compound, symmetry, case, method, remark, result, experiment
rhombohedral perovskite KNbO3, -, "lead substituting for niobium, substituted fraction x = 1/7", AM05, -, total magnetization of the cell 0.999 μB; largest local magnetic moment (spin contribution) 0.072 μB, -
Zr3SnS8, Cm, -, r2SCAN+D3(BJ), -, atomic volume 23.0 Å^3/atom, -
Sr2FeTaO6, No. 225, -, SOGGA, "not the ground state; doubtful: the moment doesn't fit the electron count, so bands are partly filled on this k-mesh", largest local magnetic moment (spin contribution) 3.904 μB, -
Nb2Ru, No. 164, "(11-20) surface plane, film 6.7 angstroms in thickness", HSE06, doubtful, density of states within about 0.2 eV of the Fermi energy 0.585 states/eV per atom, -
ordered Rb0.25K0.75Na0.5Li0.5Te, No. 42, -, r2SCAN, -, ΔE_f -1.22 eV/atom, -
Y4Ru3Rh, P4/mmm, "neutral Ru vacancy (site 1 of 3), 32-atom cell", PBEsol, -, density of states within about 0.4 eV of the Fermi energy 0.727 states/eV per atom, -
RbBaRhF6, F-43m, "Cl substituting for F, 16.7% Cl", LDA, -, theoretical widest DOS gap near the Fermi level E_F 1.747 eV; theoretical energy gap between occupied and unoccupied states 1.747 eV, -
CuTi2O5, No. 15, -, HISS, -, theoretical widest DOS gap near the Fermi level E_F 4.486 eV; theoretical energy gap between occupied and unoccupied states 4.486 eV; largest local magnetic moment (spin contribution) 0.801 μB, -
Au4Ag, C2/m, "In substituting for Au, 1 in 24", HSEsol, -, density of states within about 0.4 eV of the Fermi energy 0.233 states/eV per atom, -
L12 Fe3Ge, -, "(111) surface plane, film 6.2 angstroms in thickness", PBEsol, doubtful, density of states within about 0.2 eV of the Fermi energy 0.827 states/eV per atom; electron spin polarization in an energy window around E_F -19.51 %, -
ZrTa3C4, I4/mmm, "neutral C vacancy (next to 5 Ta and 1 Zr), 40-atom cell", WC, -, density of states within about 0.4 eV of the Fermi energy 0.303 states/eV per atom, -
NbNi3, No. 194, -, mBEEF, -, theoretical bandgap 0.00 eV, -
Cd3AsI3, No. 6, "tin substituting for arsenic, substituted fraction x = 1/4", PBEsol, doubtful, ΔE_sub 1.43 eV, -
rock-salt PbSe, Fm-3m, -, HSE06, -, theoretical bandgap 0.78 eV, band gap 0.28 eV (cubic)
ordered Sc2Si1.5Ge0.5O7, No. 166, -, WC, doubtful: it includes the strain energy of another functional's geometry, mixing enthalpy with respect to Fd-3m Sc2Si2O7 and Fd-3m Sc2Ge2O7 1.801 meV/atom, -
MoVSe2Te2, No. 6, "2D sheet, layer count 1", HSE06, -, largest local magnetic moment (spin contribution) 1.511 μB, -
TiTe, Pnma, "Cl substituting for Te, 1 in 16", SevenNet-0 (machine-learned potential), -, ΔE_sub 0.24 eV, -
CdPSe2S, C2/m, -, r2SCAN+D3(BJ)-ATM, -, atomic volume 24.2 Å^3/atom, -
NaAlSe2, No. 12, -, PBEsol, -, Debye characteristic temperature from elastic data 155.8 K, -
YNi4Cu8, No. 12, "neutral nickel antisite on the copper site (14-fold site), vs. pure elements, 26 atoms/cell", r2SCAN, -, defect formation enthalpy ΔH_f 0.04 eV, -
Ca2Mg4Zn, No. 166, "(0001) surface plane, film 14.8 angstroms in thickness", vdW-DF2, -, density of states within about 0.2 eV of the Fermi energy 0.808 states/eV per atom, -
Pd5AgSi, No. 123, "cadmium substituting for silver, substituted fraction x = 1/4", MS1, doubtful: it includes the strain energy of another functional's geometry, ΔE_sub -0.92 eV, -
TaB2, No. 164, "rhodium substituting for tantalum, substituted fraction x = 1/18", HSE06, -, density of states within about 0.4 eV of the Fermi energy 0.225 states/eV per atom, -
Ru5Pt, No. 187, "(11-20) surface plane, film 8.1 angstroms in thickness", r2SCAN, -, nearest-neighbor distance averaged over all atoms 2.556 Å; separation of the film's two opposite outermost atomic planes 6.768 Å; smallest interatomic separation 2.494 Å, -
RbGaP, No. 12, "silicon substituting for phosphorus, substituted fraction x = 1/12", HSE06, -, theoretical widest DOS gap near the Fermi level E_F 0.651 eV; theoretical energy gap between occupied and unoccupied states 0.000 eV, -
CoCr2SSe3, No. 1, "neutral selenium vacancy defect (site 3 of 3), 28-atom host supercell", r2SCAN, -, density of states within about 0.4 eV of the Fermi energy 0.381 states/eV per atom; electron spin polarization in an energy window around E_F -3.16 %; total magnetization of the cell 1.114 μB; largest local magnetic moment (spin contribution) 3.240 μB, -
CrB-type YGe, No. 63, "(100) surface plane, film 10.6 angstroms in thickness", MACE-MPA-0 (machine-learned potential), -, surface energy per unit area 1.41 J/m2, -
Hf2ZrNi4Si4, No. 12, "neutral nickel antisite on the silicon site (9-fold site), 33-atom host supercell", r2SCAN, -, density of states within about 0.4 eV of the Fermi energy 0.467 states/eV per atom, -
AgAs2, No. 14, "cadmium substituting for silver, substituted fraction x = 1/8", PET-MAD-S 1.6+D3(BJ) (machine-learned potential), -, ΔE_sub -0.31 eV, -
Ba2Zn, -, "(110)-oriented film, thickness: approx. 12 Å", HSE06, -, work function 2.45 eV, -
Fr5AuBr4, No. 139, "(100) surface plane, film 5.2 angstroms in thickness", r2SCAN, -, theoretical min. direct gap 3.718 eV, -
ZnPb3Se4, No. 221, -, PBEsol, -, atomic volume 26.3 Å^3/atom, -